{"formula": "(110) half-Heusler SnAuSc surface", "sg": "F-43m, #216", "case": "d_slab = 4.6 Å", "xc": "GGA-PBE", "specific surface energy [J/m2]": 1.11}
{"formula": "SnF4 (tin tetrafluoride)", "sg": "I4/mmm, #139", "case": "free-standing 2D crystal, thickness of 3 layers", "xc": "r2SCAN+rVV10", "calculated direct band gap [eV]": 4.495}
{"formula": "SnCuAg", "case": "(001) slab, approximately 13 Å thick", "xc": "GGA-PBEsol", "remark": "doubtful", "density of states within about 0.2 eV of the Fermi energy [states/eV per atom]": 0.348}
{"formula": "(100) PtPd surface", "sg": "P4/nmm, #129", "case": "d_slab = 8.2 Å", "xc": "GGA-PBE", "density of states within about 0.2 eV of the Fermi energy [states/eV per atom]": 2.015}
{"formula": "Ta2NbC3", "sg": "C2/m", "case": "(100) surface, 13.3 Å film", "xc": "r²SCAN", "remark": "doubtful: it includes the strain energy of another functional's geometry", "specific surface energy [J/m2]": 1.55}
{"formula": "CrMoS4", "sg": "P-6m2, #187", "xc": "PBE0", "calculated widest DOS gap near the Fermi level EF [eV]": 1.200, "calculated electronic gap between occupied and empty levels [eV]": 1.200}
{"formula": "Ti2CSn MAX phase", "case": "Ga-on-Sn substitution, sublattice concentration 1/8", "xc": "GGA-PBE", "energy of substitution [eV]": -0.32}
{"formula": "(110) SnPbO2 surface", "sg": "Imma, #74", "case": "d_slab = 5.9 Å", "xc": "GGA-PBE", "specific surface energy [J/m2]": 0.37}
{"formula": "PtCuO2", "sg": "Pmna", "case": "(110) surface, 9.9 Å film", "xc": "r²SCAN", "electron work function [eV]": 5.09}
{"formula": "RbO", "sg": "Immm, #71", "xc": "MACE-MPA-0 (machine-learned potential)", "mean atomic volume [Å³/atom]": 23.1}
{"formula": "Ti2PbMgO6", "sg": "I4mm, #107", "xc": "GGA-PBEsol", "remark": "doubtful: the cell and its end members may not have kept one structure", "alloy formation enthalpy from the P4mm parent compounds PbTiO3 and MgTiO3 [meV per atom]": -0.004}
{"formula": "InGaSe2", "sg": "R3m", "case": "sheet, 4 layers", "xc": "r2SCAN+D3(BJ)", "remark": "doubtful", "IP [eV]": 5.01}